First-principles data

## monoclinic Be4SO3 (Cm, No. 8)
RPA@r2SCAN results
remark: doubtful: it includes the strain energy of another functional's geometry
energy of mixing from BeO and BeS in the P63mc structure: 295.4 meV/atom